- underdense amorphous InGaZnO4 of density 5.53 g/cm³, O atom (bonded to 1 In and 3 Zn; 2.42 Å from the defect) at interstitial H (charge -1; as H on metal; nearest metals In at 1.9 Å, In at 2.0 Å, Zn at 2.2 Å, Ga at 3.2 Å and Zn at 3.3 Å): LAK on r2SCAN geometries (remark: such values missed their lab check; a learned potential made the glass; usually not the lowest form at this charge) C_Q (e²qQ/h) of ¹⁷O 3.13 MHz
- amorphous In-Ga-Zn oxide (In:Ga:Zn = 1:3:2), O atom (bonded to 1 In and 2 Ga at 1.82 to 2.15 Å), defect-free, quenched sample 5: LAK on r2SCAN geometries (remark: such values missed their lab check; a learned potential made the glass) C_Q (e²qQ/h) of ¹⁷O 5.22 MHz
- amorphous In-Ga-O with In:Ga = 3:1, O atom (bonded to 3 In; 2.67 Å from the defect) at interstitial H (charge +1; as a hydroxyl; nearest metals In at 2.5 Å, In at 2.7 Å, In at 2.7 Å, In at 2.9 Å and In at 3.2 Å): LAK on r2SCAN geometries (remark: such values missed their lab check; a learned potential made the glass) C_Q (e²qQ/h) of ¹⁷O 3.74 MHz
- amorphous indium gallium zinc oxide with an atomic ratio of In:Ga:Zn = 2:1:1, O atom (bonded to 2 In and 1 Zn; 3.90 Å from the defect) at an O vacancy (charge 0; the missing O was bonded to 2 In, 1 Ga and 1 Zn; nearest metals Ga at 1.7 Å, In at 2.0 Å, In at 2.2 Å, Zn at 2.2 Å and Zn at 3.1 Å): LAK on r2SCAN geometries (remark: such values missed their lab check; a learned potential made the glass; it may ionize in a larger cell) C_Q (e²qQ/h) of ¹⁷O 5.04 MHz
- amorphous indium gallium zinc oxide with an atomic ratio of In:Ga:Zn = 1:1:4, O atom (bonded to 1 Ga and 3 Zn at 1.90 to 2.08 Å), quenched structure 4, no defects: HSE06 on r2SCAN geometries (remark: such values missed their lab check; a learned potential made the glass) C_Q (e²qQ/h) of ¹⁷O -3.72 MHz
- amorphous indium gallium zinc oxide with an atomic ratio of In:Ga:Zn = 1:3:6, O atom (bonded to 1 Ga and 2 Zn; 3.55 Å from the defect) at an O vacancy (charge +2; the missing O was bonded to 1 Ga and 2 Zn; nearest metals Ga at 1.8 Å, Zn at 2.6 Å, Zn at 3.0 Å, Zn at 3.3 Å and Zn at 3.5 Å): HSE06 on r2SCAN geometries (remark: such values missed their lab check; a learned potential made the glass; includes a lasting rearrangement of the glass) C_Q (e²qQ/h) of ¹⁷O 4.94 MHz
- amorphous indium gallium zinc oxide with an atomic ratio of In:Ga:Zn = 3:1:1, O atom (bonded to 3 In; 2.94 Å from the defect) at interstitial H (charge +1; as a hydroxyl; nearest metals In at 2.6 Å, In at 2.6 Å, In at 3.0 Å, Ga at 3.2 Å and In at 3.8 Å): r2SCAN (remark: such values missed their lab check; a learned potential made the glass) C_Q (e²qQ/h) of ¹⁷O 4.88 MHz, ηQ 0.28
- amorphous indium gallium zinc oxide with an atomic ratio of In:Ga:Zn = 1:1:2, O atom (bonded to 2 In and 2 Zn; 3.94 Å from the defect) at an O vacancy holding one H (charge -1; as H on metal; the missing O was bonded to 2 Ga and 1 Zn; nearest metals Ga at 1.6 Å, Zn at 2.0 Å, In at 3.0 Å, Zn at 3.2 Å and Zn at 3.4 Å): HSE06 on r2SCAN geometries (remark: such values missed their lab check; a learned potential made the glass; it may ionize in a larger cell; metals trap two of the electrons, and in HSE06 such forms are almost never as stable as charge +1; includes a lasting rearrangement of the glass) C_Q (e²qQ/h) of ¹⁷O 2.13 MHz